First-principles data

As2MoTi (P-3m1, No. 164) was studied in r2SCAN meta-GGA, where its Ti 3d orbital occupancy per atom equals 3.1, its DOS-weighted average of E − EF over occupied Ti 3d states equals -2.00 eV, its Mo 4d orbital occupancy per atom equals 5.4, its DOS-weighted average of E − EF over occupied Mo 4d states equals -2.77 eV, its As 4s orbital occupancy per atom equals 1.5 and its DOS-weighted average of E − EF over occupied As 4s states equals -11.75 eV. Au10Ge2Sr (Fmmm, No. 69) was studied in r2SCAN meta-GGA, where its Au 5d orbital occupancy per atom equals 9.7, its DOS-weighted average of E − EF over occupied Au 5d states equals -4.41 eV, its Ge 4s orbital occupancy per atom equals 1.7, its DOS-weighted average of E − EF over occupied Ge 4s states equals -8.20 eV, its Ge 4p orbital occupancy per atom equals 2.9 and its DOS-weighted average of E − EF over occupied Ge 4p states equals -4.19 eV. Within r2SCAN meta-GGA, Ga3Ho5 (P6_3/mcm, No. 193) is found to have a Ho 5d orbital occupancy per atom of 1.9, a DOS-weighted average of E − EF over occupied Ho 5d states of -1.40 eV, a Ga 4s orbital occupancy per atom of 1.2, a DOS-weighted average of E − EF over occupied Ga 4s states of -5.93 eV, a Ga 4p orbital occupancy per atom of 2.5 and a DOS-weighted average of E − EF over occupied Ga 4p states of -1.28 eV. Within r2SCAN+rVV10, Rb2AgPbCl6 (P21/c) is found to have a Rb 4p orbital occupancy per atom of 6.0, a DOS-weighted average of E − EF over occupied Rb 4p states of -9.89 eV, an Ag 4d orbital occupancy per atom of 9.7, a DOS-weighted average of E − EF over occupied Ag 4d states of -2.92 eV, a Pb 6s orbital occupancy per atom of 1.8 and a DOS-weighted average of E − EF over occupied Pb 6s states of -6.83 eV. Within r2SCAN+rVV10, Ag2GeHgSe4 (I-42m, No. 121) is found to have an Ag 4d orbital occupancy per atom of 9.8, a DOS-weighted average of E − EF over occupied Ag 4d states of -3.49 eV, a Hg 5d orbital occupancy per atom of 10, a DOS-weighted average of E − EF over occupied Hg 5d states of -6.92 eV, a Ge 4s orbital occupancy per atom of 1.3 and a DOS-weighted average of E − EF over occupied Ge 4s states of -10.05 eV. Within r2SCAN meta-GGA, La4Pd2Ag5 (P2/m) is found to have an Ag 4d orbital occupancy per atom of 9.8 and a DOS-weighted average of E − EF over occupied Ag 4d states of -5.08 eV. Within r2SCAN meta-GGA, AlGe3La2Ni4 (P-4m2, No. 115) is found to have an Al 3p orbital occupancy per atom of 2.2, a DOS-weighted average of E − EF over occupied Al 3p states of -3.36 eV, a Ge 4s orbital occupancy per atom of 1.4, a DOS-weighted average of E − EF over occupied Ge 4s states of -8.92 eV, a Ge 4p orbital occupancy per atom of 3.1 and a DOS-weighted average of E − EF over occupied Ge 4p states of -3.12 eV. Within r2SCAN meta-GGA, Bi4Pd15Y (P4/mmm, No. 123) is found to have a Bi 6p orbital occupancy per atom of 3.0 and a DOS-weighted average of E − EF over occupied Bi 6p states of -4.72 eV. Ag5InSn (P4/mmm, No. 123) was studied in r2SCAN meta-GGA, where its Ag 4d orbital occupancy per atom equals 9.8, its DOS-weighted average of E − EF over occupied Ag 4d states equals -5.04 eV, its In 5s orbital occupancy per atom equals 1.4, its DOS-weighted average of E − EF over occupied In 5s states equals -5.95 eV, its In 5p orbital occupancy per atom equals 2.7 and its DOS-weighted average of E − EF over occupied In 5p states equals -3.04 eV. Pd5AgSb (P4/mmm) was studied in r2SCAN meta-GGA, where its Pd 4d orbital occupancy per atom equals 9.4, its DOS-weighted average of E − EF over occupied Pd 4d states equals -2.49 eV, its Ag 4d orbital occupancy per atom equals 9.8, its DOS-weighted average of E − EF over occupied Ag 4d states equals -4.14 eV, its Sb 5s orbital occupancy per atom equals 1.5 and its DOS-weighted average of E − EF over occupied Sb 5s states equals -10.28 eV. Within r2SCAN meta-GGA, Ge2Ni3Y (C2/m, No. 12) is found to have an Y 4d orbital occupancy per atom of 2.2, a DOS-weighted average of E − EF over occupied Y 4d states of -2.89 eV, a Ni 3d orbital occupancy per atom of 8.9, a DOS-weighted average of E − EF over occupied Ni 3d states of -2.09 eV, a Ge 4s orbital occupancy per atom of 1.4 and a DOS-weighted average of E − EF over occupied Ge 4s states of -9.43 eV. NdNi4Si (Cmmm) was studied in r2SCAN meta-GGA, where its Nd 5d orbital occupancy per atom equals 2.5, its DOS-weighted average of E − EF over occupied Nd 5d states equals -2.93 eV, its Ni 3d orbital occupancy per atom equals 8.9, its DOS-weighted average of E − EF over occupied Ni 3d states equals -2.00 eV, its Si 3p orbital occupancy per atom equals 3.1 and its DOS-weighted average of E − EF over occupied Si 3p states equals -4.22 eV. Within r2SCAN meta-GGA, Cu4HfSc3 (R-3m, No. 166) is found to have a Sc 3d orbital occupancy per atom of 1.9, a DOS-weighted average of E − EF over occupied Sc 3d states of -2.01 eV, a Hf 5d orbital occupancy per atom of 3.3, a DOS-weighted average of E − EF over occupied Hf 5d states of -2.29 eV, a Cu 3d orbital occupancy per atom of 9.7 and a DOS-weighted average of E − EF over occupied Cu 3d states of -3.49 eV. Within r2SCAN meta-GGA, Ti2Ni2Rh2GaAl (P-4m2) is found to have a Ga 4s orbital occupancy per atom of 1.2, a DOS-weighted average of E − EF over occupied Ga 4s states of -7.69 eV, a Ga 4p orbital occupancy per atom of 2.6, a DOS-weighted average of E − EF over occupied Ga 4p states of -3.78 eV, an Al 3p orbital occupancy per atom of 2.5 and a DOS-weighted average of E − EF over occupied Al 3p states of -3.75 eV. Within r2SCAN+U, Na6NpO6 (R-3, No. 148) is found to have a Np 6d orbital occupancy per atom of 1.8, a Np 6d-band center vs. VBM (occupied states) of -2.66 eV, a Np 5f orbital occupancy per atom of 3.6, a Np 5f-band center vs. VBM (occupied states) of -0.97 eV, an O 2p orbital occupancy per atom of 4.9 and an O 2p-band center vs. VBM (occupied states) of -1.43 eV. (H3O)2UF6 (C2/m) was studied in r2SCAN+rVV10, where its U 6d orbital occupancy per atom equals 1.1, its U 6d-band center vs. VBM (occupied states) equals -6.27 eV, its U 5f orbital occupancy per atom equals 2.7, its U 5f-band center vs. VBM (occupied states) equals -1.39 eV, its O 2p orbital occupancy per atom equals 5.0 and its O 2p-band center vs. VBM (occupied states) equals -8.25 eV. C13H17N3O (Cc, No. 9) was studied in r2SCAN+rVV10, where its C 2p orbital occupancy per atom equals 2.8, its C 2p-band center vs. VBM (occupied states) equals -5.05 eV, its H 1s orbital occupancy per atom equals 0.7, its H 1s-band center vs. VBM (occupied states) equals -5.14 eV, its O 2p orbital occupancy per atom equals 4.4 and its O 2p-band center vs. VBM (occupied states) equals -3.98 eV. Within r2SCAN meta-GGA, Ba3MoO9Yb2 (P-3m1, No. 164) is found to have a Mo 4d orbital occupancy per atom of 3.3, a Mo 4d-band center vs. VBM (occupied states) of -5.17 eV, an O 2p orbital occupancy per atom of 5.0 and an O 2p-band center vs. VBM (occupied states) of -2.67 eV. Br2CdO2Sr2 (C2/m, No. 12) was studied in r2SCAN meta-GGA, where its Cd 4d orbital occupancy per atom equals 9.9, its Cd 4d-band center vs. VBM (occupied states) equals -6.63 eV, its O 2p orbital occupancy per atom equals 5.3, its O 2p-band center vs. VBM (occupied states) equals -0.77 eV, its Br 4p orbital occupancy per atom equals 5.7 and its Br 4p-band center vs. VBM (occupied states) equals -1.81 eV. CuIrMg3PtY3 (P-6, No. 174) was studied in r2SCAN meta-GGA, where its Y 4d orbital occupancy per atom equals 2.3, its DOS-weighted average of E − EF over occupied Y 4d states equals -2.32 eV, its Ir 5d orbital occupancy per atom equals 8.3, its DOS-weighted average of E − EF over occupied Ir 5d states equals -2.53 eV, its Pt 5d orbital occupancy per atom equals 9.2 and its DOS-weighted average of E − EF over occupied Pt 5d states equals -3.47 eV. Ir3La2MnSi4 (P-4m2, No. 115) was studied in r2SCAN meta-GGA, where its Ir 5d orbital occupancy per atom equals 8.1, its DOS-weighted average of E − EF over occupied Ir 5d states equals -3.13 eV, its Si 3p orbital occupancy per atom equals 2.8 and its DOS-weighted average of E − EF over occupied Si 3p states equals -3.65 eV. Within r2SCAN meta-GGA, La6Ir2O (P21/c) is found to have an O 2p orbital occupancy per atom of 4.7 and a DOS-weighted average of E − EF over occupied O 2p states of -5.03 eV. HfMoTa (Imma, No. 74) was studied in r2SCAN meta-GGA, where its Hf 5d orbital occupancy per atom equals 2.9, its DOS-weighted average of E − EF over occupied Hf 5d states equals -1.27 eV, its Ta 5d orbital occupancy per atom equals 4.0, its DOS-weighted average of E − EF over occupied Ta 5d states equals -1.69 eV, its Mo 4d orbital occupancy per atom equals 5.4 and its DOS-weighted average of E − EF over occupied Mo 4d states equals -1.86 eV. Within r2SCAN meta-GGA, Ac2AuOP2 (C2/m, No. 12) is found to have an Ac 6d orbital occupancy per atom of 1.6, an Ac 6d-band center vs. VBM (occupied states) of -3.80 eV, an Ac 5f orbital occupancy per atom of 0.5, an Ac 5f-band center vs. VBM (occupied states) of -3.56 eV, an Au 5d orbital occupancy per atom of 9.5 and an Au 5d-band center vs. VBM (occupied states) of -5.38 eV. Within r2SCAN meta-GGA, SnVSe2 (P63/mmc) is found to have a Se 4p orbital occupancy per atom of 4.5 and a DOS-weighted average of E − EF over occupied Se 4p states of -3.59 eV. Au9La3Pd2 (Immm, No. 71) was studied in r2SCAN meta-GGA, where its La 5d orbital occupancy per atom equals 2.1, its DOS-weighted average of E − EF over occupied La 5d states equals -3.18 eV, its La 4f orbital occupancy per atom equals 0.2, its DOS-weighted average of E − EF over occupied La 4f states equals -2.59 eV, its Pd 4d orbital occupancy per atom equals 9.4 and its DOS-weighted average of E − EF over occupied Pd 4d states equals -2.72 eV. Within r2SCAN+rVV10, Br4K2O2Os (I4/mmm, No. 139) is found to have a Br 4p orbital occupancy per atom of 5.4 and a Br 4p-band center vs. VBM (occupied states) of -1.94 eV. Within r2SCAN meta-GGA, Pd5RhSn2 (Pbam, No. 55) is found to have a Rh 4d orbital occupancy per atom of 8.4, a DOS-weighted average of E − EF over occupied Rh 4d states of -1.96 eV, a Pd 4d orbital occupancy per atom of 9.3, a DOS-weighted average of E − EF over occupied Pd 4d states of -2.77 eV, a Sn 5s orbital occupancy per atom of 1.4 and a DOS-weighted average of E − EF over occupied Sn 5s states of -7.55 eV. Ag2Au3Ge (P21/m) was studied in r2SCAN meta-GGA, where its Ag 4d orbital occupancy per atom equals 9.9, its DOS-weighted average of E − EF over occupied Ag 4d states equals -4.59 eV, its Au 5d orbital occupancy per atom equals 9.7, its DOS-weighted average of E − EF over occupied Au 5d states equals -4.52 eV, its Ge 4s orbital occupancy per atom equals 1.8 and its DOS-weighted average of E − EF over occupied Ge 4s states equals -8.26 eV. Within r2SCAN meta-GGA, YSc2Zn3 (P4/mmm) is found to have an Y 4d orbital occupancy per atom of 2.6, a DOS-weighted average of E − EF over occupied Y 4d states of -1.79 eV, a Sc 3d orbital occupancy per atom of 2.1, a DOS-weighted average of E − EF over occupied Sc 3d states of -1.54 eV, a Zn 3d orbital occupancy per atom of 9.9 and a DOS-weighted average of E − EF over occupied Zn 3d states of -7.22 eV. NaCeCu2F8 (I422) was studied in r2SCAN+U, where its F 2p orbital occupancy per atom equals 5.6 and its F 2p-band center vs. VBM (occupied states) equals -5.43 eV. Within r2SCAN meta-GGA, AlGe2NdO7 (P2_1/c, No. 14) is found to have a Ge 4p orbital occupancy per atom of 1.0, a Ge 4p-band center vs. VBM (occupied states) of -4.11 eV, an O 2p orbital occupancy per atom of 5.0 and an O 2p-band center vs. VBM (occupied states) of -2.43 eV.